crystal, system, theory, remark, unit-cell edge length a [Å], b-axis lattice parameter [Å], unit-cell parameter c [Å]
"Pca2₁ HfO2 with 3.12% Mg on cation sites, compensated by vacancies on 1.56% of O sites", "(111) film, +3% epitaxial strain, one Hf31MgO63 SQS supercell", r²SCAN+rVV10, not checked against measurements, 5.298, 5.082, 5.097